compound	case	theory	result
Co(C2O4)(OH)(H2O)3⁻ (aq)	octahedral, quartet, ligand bound by 2 carboxyl O; ligand, in any protonation state: oxalate	B3LYP-D4/C-PCM with 12 explicit outer waters	mean bond length from Co to the ligand's carboxyl O 2.123 Å; mean bond length from Co to hydroxide 2.012 Å; mean bond length from Co to water 2.190 Å; number of hydrogen bonds donated to the outer waters 6; number of hydrogen bonds accepted from the outer waters 8
[Co(C4H4O4)(H2O)5](aq)	octahedral, quartet, ligand bound by 1 carboxyl O; ligand, in any protonation state: succinate	B3LYP-D4/C-PCM with 12 explicit outer waters	mean bond length from Co to the ligand's carboxyl O 2.079 Å; mean bond length from Co to water 2.145 Å; number of hydrogen bonds donated to the outer waters 7; number of hydrogen bonds accepted from the outer waters 8